formula  system  functional  shortest bond from adsorbate O to surface Ru [Å]  shortest bond from adsorbate C to surface Ru [Å]  longest O-C bond length within the adsorbate [Å]  O-H bond length within the adsorbate [Å]
COOH adsorbed on a Ru(10$\bar{1}$5) slab already carrying 2.4 Me-amd per nm²  1.69 nm² cell, Me-amd: N,N'-dimethylacetamidinate  rev-vdW-DF2  2.18  2.02  1.35  0.99